First-principles data

[PBEsol+U] HgBa2CuO4 (space group P4/mmm), Bi substituting for Hg, 1 in 4: density of states N(E) averaged over approximately EF ± 0.4 eV = 0.162 states/eV per atom
[r2SCAN+D3(BJ)] Pt2Al3 (space group P-3m1): density of states N(E) averaged over approximately EF ± 0.4 eV = 0.178 states/eV per atom
[PBE] CoPtNi(100) (space group P4/nmm), 6.6 Å thick film: density of states N(E) averaged over approximately EF ± 0.2 eV = 1.330 states/eV per atom, electron spin polarization in an energy window around EF = -69.33 %, highest spin magnetic moment among all atomic sites = 1.994 μB
[PBEsol] Zr2Ti3N5 (space group R-3m), O substituting for N (next to 6 Ti), 5% O: density of states N(E) averaged over approximately EF ± 0.4 eV = 0.377 states/eV per atom
[revPBE+D3(BJ)] wurtzite germanium carbide(10-10), 16.9 Å film with H-terminated surfaces: VBM depth below vacuum = 4.3 eV
[SCAN] ordered GaSb0.75P0.25 (space group P-43m) (remark: doubtful: it includes the strain energy of another functional's geometry): formation energy = -0.2 eV/atom
[r2SCAN+D3(BJ)] 2H-SnS2 (space group P-3m1), sheet, 2 layers: directionally averaged hole effective mass (harmonic mean) = 0.453 m0
[PBEsol] ordered In0.25Ga0.25Al0.5N(010) (space group Cm), 4.8 Å thick film: average nearest-neighbor distance = 1.873 Å, separation of the film's two opposite outermost atomic planes = 3.521 Å, shortest nearest-neighbor distance = 1.806 Å
[rVV10] ordered MoS1.5Se0.5 (space group Pm), sheet, 1L: conduction-band effective mass = 0.52 m0
[PET-OMat-S (machine-learned potential)] indium(001) (space group Im-3m), 7.4 Å thick film: surface energy = 0.4 J m⁻² [observed: In (phase not stated): mean surface energy = 0.674 J/m² (high temperature, printed temperature unit doubtful)]
[LDA] pyrite-type platinum diantimonide (space group Pa-3): density of states N(E) averaged over approximately EF ± 0.4 eV = 0.181 states/eV per atom
[PBEsol] Hf2VCN2(010) (space group Imm2), 6.6 Å thick film: net magnetization = 0.1 μB per atom